Computed values

r²SCAN run on Ni at the Σ27 (115)[1-10] symmetric tilt grain boundary in fcc Cu, substituting for Cu 3.1 Å from the boundary plane, one solute atom per 1.00 nm² (remark: this method missed its lab check) finished: energy change on moving the solute from a substitutional site in bulk Cu to the segregation site = 0.02 eV